α-cristobalite SiO2(101) with 4.9 single silanols per nm², band of the antisymmetric Si-O stretch of O bonded to two Si (one mode per cell) at the reacting site before the step O-SiMe3* + MgCp2 → O-Mg(C5H5)* + Si(C5H5)Me3 (earlier: SiMe3(NMe2) binds at O-H and loses NMe2 as HNMe2), 1.6 nm² cell; DFT-PBEsol (remark: such values missed their lab check in r2SCAN+rVV10); harmonic vibrational frequency: 1055 cm^-1
o-HfO₂ (space group Pca2₁, orthorhombic), defect pair of substitutional Sr on the Hf site and substitutional Sr on the Hf site (Sr_Hf–Sr_Hf), charge -1, spin 1/2, about C1 symmetry, nucleus: O with 1 O at 1.46 Å, 2 Hf at 2.08 to 2.56 Å and 2 Sr at 2.38 to 2.51 Å, part of the defect, 3.41 Å from the atom with the most spin; PBEsol on HSE06 geometries (remark: the electron may be partly the host's own); isotropic ¹⁷O hyperfine constant A_iso: 0.08 MHz; anisotropic ¹⁷O hyperfine coupling constant b (A∥ = a + 2b): -0.09 MHz; oxygen-17 quadrupole coupling constant (QCC): -18.3 MHz; net spin within the atom's Voronoi cell: 0.001 electrons